Computed values

PBEsol gives a neutral Cu interstitial defect in In₆ReO₁₂ (indium rhenium oxide) (space group No. 148) (38-atom simulation cell) a theoretical widest gap near the Fermi level of 0.778 eV and a theoretical gap between filled and empty levels of 0.000 eV.
PBEsol gives an In substitutional on Fe in B2 CoFe (sublattice concentration 1/16) a substitution energy of 0.64 eV.
HSE06 gives a neutral Ti vacancy in CaTiO3 (space group Imma) (40-atom cell, from the pure elements) (remark: doubtful: it includes the strain energy of another functional's geometry) a defect formation energy of 17.33 eV.
r²SCAN gives BaZnGa intermetallic (space group No. 187) a density of states within about 0.4 eV of the Fermi level of 0.773 states/eV per atom.
rVV10 gives neutral Zn on the Bi site in Ti₆ZnBi intermetallic (space group No. 200) (relative to the pure elements, supercell of 32 atoms) (remark: doubtful: it includes the strain energy of another functional's geometry) a defect formation energy of -0.72 eV.
r2SCAN+D3(BJ) predicts that a (010)-oriented surface of PtSbSe (space group No. 31) (10.3-Å-thick slab) has a work function of 4.45 eV.
r²SCAN predicts that a (10-11)-oriented surface of CoPt₂Cu₂ intermetallic (space group No. 166) (4.6-Å-thick slab) has a theoretical band gap of 0.00 eV.
MACE-MPA-0 (machine-learned potential) gives a Mg substitutional on Pt in VPt₃ intermetallic (space group No. 221) (sublattice concentration 1/24) a substitution energy of -0.08 eV.
HSE06 predicts that Ti₃AlC₂ (titanium aluminum carbide) (space group No. 194) has a density of states within about 0.4 eV of the Fermi level of 0.232 states/eV per atom.
r²SCAN predicts that a (100)-oriented surface of Li₂RaSnSe₄ (lithium radium tin selenide) (space group No. 121) (7.1-Å-thick slab) has a theoretical band gap of 2.48 eV.
PBEsol gives a (110)-oriented surface of Hf₃ZrCo₂ intermetallic (space group No. 26) (7.6-Å-thick slab) a work function of 3.51 eV.
HISS gives a (010) film of CdGeN2 (about 14 Å thick (on the ordered crystal's own axes)) a theoretical band gap of 2.87 eV.
optB88-vdW predicts that a (010)-oriented surface of Y₂IrGe (yttrium iridium germanide) (space group No. 11) (8.2-Å-thick slab) has a work function of 3.79 eV.
PBEsol gives a neutral C interstitial defect in CrIrPt₂ intermetallic (space group No. 123) (32-atom simulation cell) a density of states within about 0.4 eV of the Fermi level of 0.987 states/eV per atom, a spin polarisation near the Fermi level of 49.58 %, a net spin moment of the cell of 17.62 μB and a largest spin moment on one atom of 2.376 μB.
PET-OMat-S (machine-learned potential) gives AlGe₂Sb (space group No. 122) an energy of formation of 0.04 eV/atom.
SG4 gives the (110) surface of NbW3Mo2 (space group P4/mmm) (8.9 Å film) (remark: doubtful: it includes the strain energy of another functional's geometry) a surface energy of 3.34 J/m2.
LDA predicts that a (10-10)-oriented surface of NbCo intermetallic (space group No. 194) (12.9-Å-thick slab) has a work function of 4.58 eV.
HSE06 predicts that a (101)-oriented surface of GdAg₂ intermetallic (space group No. 139) (13.7-Å-thick slab) has a work function of 3.97 eV.
PET-OMAD-S (machine-learned potential) predicts that a Sn substitutional on Pt in PtTe (platinum telluride) (space group No. 166) (sublattice concentration 1/14) (remark: doubtful: it includes the strain energy of another functional's geometry) has a substitution energy of 0.21 eV.
r²SCAN predicts that a (101)-oriented surface of α″-Fe₈N (12.4-Å-thick slab) has a density of states within about 0.2 eV of the Fermi level of 0.524 states/eV per atom, a spin polarisation near the Fermi level of -50.62 % and a largest spin moment on one atom of 3.098 μB.
N12 gives PdAuSnSb (palladium gold tin antimonide) (space group No. 156) a density of states within about 0.2 eV of the Fermi level of 0.397 states/eV per atom and a mean Fermi velocity of 8.778 10⁵ m/s.
PBEsol gives neutral Pt on the Mg site in Mg₂PtPd₃ intermetallic (space group No. 65) (relative to the pure elements, supercell of 36 atoms) a defect formation energy of 1.19 eV.
r2SCAN+D3(BJ) predicts that a neutral O interstitial defect in Rh₃Pt intermetallic (space group No. 139) (32-atom host supercell, Pt-rich regime) has a defect formation energy of 1.54 eV.
HISS gives Ti4O5 (space group I4/m) a density of states within about 0.4 eV of the Fermi level of 0.202 states/eV per atom.
SCAN+rVV10 gives the (110) surface of Sr5MgIn4 (space group P4/mmm) (5.7 Å film) a work function of 2.79 eV.
HSE06 predicts that Ti2GaGe3 (space group Amm2) has a density of states within about 0.4 eV of the Fermi level of 0.268 states/eV per atom.
optB88-vdW predicts that neutral As on the Os site in filled skutterudite LaOs₄As₁₂ (relative to the pure elements, supercell of 34 atoms) (remark: doubtful: it includes the strain energy of another functional's geometry) has a defect formation energy of 2.24 eV.
r²SCAN gives a Ge substitutional on Al (site 2 of 4) in Al₄NP₂As (space group No. 25) (sublattice concentration 1/16) a theoretical widest gap near the Fermi level of 0.973 eV and a theoretical gap between filled and empty levels of 0.000 eV.
OFR2 predicts that the (010) surface of YSc2CuAl3Ge2 (space group Amm2) (17.7 Å film) has a density of states within about 0.2 eV of the Fermi level of 0.447 states/eV per atom.
HSE06 predicts that ScRuNiZn intermetallic (space group No. 216) has a density of states within about 0.2 eV of the Fermi level of 0.419 states/eV per atom and a mean Fermi velocity of 6.577 10⁵ m/s.
BLYP+D3 predicts that the (100) surface of NaMg2AlSe4 (space group I-42m) (9.4 Å film) (remark: doubtful: it includes the strain energy of another functional's geometry) has a surface energy of 0.92 J/m2.
rVV10 gives a free-standing 2D crystal of NbMoS₃Se (space group No. 8) (1-layer-thick film) a largest spin moment on one atom of 0.000 μB.